DFT results

LaBiO3 (space group R3c) by r2SCAN+rVV10 -> energy of formation -2.51 eV/atom
PbMg$_2$O$_4$ (space group Pbam) by r2SCAN meta-GGA -> volume 11.4 Å³/atom
AgMgGaTe$_3$ (space group Cc) by r2SCAN+rVV10 -> volume 31.3 Å³/atom
(401)-oriented Sb$_2$TeSe$_2$ surface (space group C2/m) by r2SCAN+rVV10 -> surface energy 0.23 J/m2
(110)-oriented MgHgSe$_2$ surface (space group I$\bar{4}$2d) by r2SCAN meta-GGA -> ionization energy 6.08 eV
Mg$_{30}$ZnSnO$_{32}$ (space group P4/mmm) by r2SCAN+U -> density 3.85 g/cm³, energy above competing phases 65 meV/atom
Ti$_4$ON$_3$ (space group Pm$\bar{3}$m) by r2SCAN+DMFT at 600 K with no U on the anions -> weight of the conductivity under 0.5 eV by DMFT, as a share of the bands' 86 %, daylight transmittance of a metal's 10 nm film by DMFT 64 %, solar absorptance of a flat surface by DMFT 21.7 %, absorption coefficient at 5000 nm by DMFT 69.0 per μm, reflectance at 5000 nm by DMFT 97 %, paramagnet's gap in DMFT's optics 0.0 eV
MgIn8 (space group I4/mmm) by rev-vdW-DF2 -> net moment 0.00 μB/atom